Computed values

CCHCCHC* → CHCCHC* + C* on Ru(10$\bar{1}$1) was studied in rev-vdW-DF2 (remark: this method missed its lab check), where its reaction barrier measured from the adsorbed reactant equals 0.48 eV.

Within r2SCAN+rVV10//rev-vdW-DF2, Al(CH$_3$)$_2$Cl* dissociation into Al(CH$_3$)Cl* and CH$_3$* on Rh(111) (remark: the same calculation in rev-vdW-DF2 missed its lab check; it probably has a faster way to split; the slab's lower magnetic state isn't used) is found to have a reaction barrier measured from the adsorbed reactant of 0.03 eV and an E$_{TS}$ relative to the gas-phase reactant of -2.41 eV.

the reaction Al(N(CH3)2)(iPr-amd)* → Al(iPr-amd)* + N(CH3)2* on Al-terminated θ-CuAl2(001) (iPr-amd: N,N'-diisopropylacetamidinate) was studied in RPBE//rev-vdW-DF2 (remark: the top lies below the separated reactants or products), where its reaction barrier measured from the adsorbed reactant equals 0.84 eV.

Within optB88-vdW//rev-vdW-DF2, the dissociation of adsorbed Al(CH$_3$O)(CH$_3$)$_2$ into adsorbed Al(CH$_3$)$_2$ and CH$_3$O on the Al-terminated Al$_3$Ta(110) surface (remark: the same calculation in rev-vdW-DF2 missed its lab check) is found to have a reaction barrier measured from the adsorbed reactant of 0.78 eV and an E$_{TS}$ relative to the gas-phase reactant of -1.21 eV.